First-principles data

Formula & Symmetry & Case & Method & Remark & Result \\
\hline
low quartz (silicon(IV) oxide) & - & As$_{Si}$-V$_{O}$ associate, overall spin moment 1 μB when the defect charge is 0, 0 μB when it is -1 & r2SCAN + one-dimensional multiphonon theory with HSE06 coupling & depends on where the coupling is taken; such values missed their lab check badly, and real capture can be far faster & direct multiphonon capture cross-section at 300 K (electron capture at charge 0) 1.5e-14 cm² \\
indium gallium zinc oxide & P2/m, No. 10 & Al$_{Zn}$-O$_{i}$ associate, Ga and Zn ordered in rows, charge -1, C1 symmetry, atom: the defect's Al, with 5 O as neighbours & DFT-r2SCAN & further local modes may be missing & single-atom (Einstein) wavenumber (stiffest axis, with all other atoms held) 534 cm-1; single-atom (Einstein) wavenumber (middle axis, with all other atoms held) 509 cm-1; single-atom (Einstein) wavenumber (softest axis, with all other atoms held) 356 cm-1 \\
amorphous HfO$_2$ surface bearing 6.7 OH groups per nm² & - & reaction butanal → butanal* (bound by its C and its O), 10 Pa gas pressure, 1.19 nm² cell & transition-state theory on ωB97M-V//r2SCAN+rVV10 & r2SCAN+rVV10 missed its lab check on sticking probabilities; one patch of a glass that a learned potential made; with estimated vibrations & log10 of the rate constant of the reaction from the adsorbed state in s⁻¹ (250 °C) 7.6 \\
surface reaction CH$_3$C(CH)C(CH$_2$)CH$_3$(ads) + O(ads) → CH$_3$C(C)C(CH$_2$)CH$_3$(ads) + OH(ads) on Ru(10-15) & - & - & optB88-vdW//rev-vdW-DF2 & not checked against measurements & reaction energy (each species adsorbed separately) -0.39 eV \\
surface obtained by adding 4.8 Br atoms per nm² to bare Mo(110) & - & recoil ejection of Br from the surface, 0.84 nm² slab at 0 K, outermost Br launched along the outward normal, 3 bonds to substrate Mo & r2SCAN molecular dynamics & this method missed its lab check on differences between elements' cohesive energies; the fragment may still share charge with the slab where its flight was stopped; from the kinematics of one elastic head-on hit from behind, so not a sputtering threshold & minimum He ion energy to give the threshold recoil 23.3 eV; minimum Ne ion energy to give the threshold recoil 6.57 eV; minimum Ar ion energy to give the threshold recoil 4.76 eV; minimum Kr ion energy to give the threshold recoil 4.23 eV; minimum Xe ion energy to give the threshold recoil 4.50 eV; minimum electron energy to give the threshold recoil 136 keV \\
H-capped silicon (100)-(2×1) surface, one H on each atom of the dimers & - & reaction Si-H* + MoO2Cl2 → Si-Cl* + MoHO2Cl at a full inhibitor layer of butylphosphonic acid (bound by BuPO3H2 + H* → PC4H10O3* + H2; 5.1 per nm²), 10 Pa gas pressure, 1.18 nm² cell & transition-state theory on HSE06-D3(BJ)//r2SCAN+rVV10 & not checked against measurements; a higher saddle may lie on the way; from a constrained structure, not a true saddle; the true top may be higher; with estimated vibrations & log10 of the net rate per site in s⁻¹, ignoring competing reactions (250 °C) -17.9; log10 of the net rate per site in s⁻¹, ignoring competing reactions (400 °C) -14.0; log10 of the net rate per site in s⁻¹, ignoring competing reactions (550 °C) -11.5 \\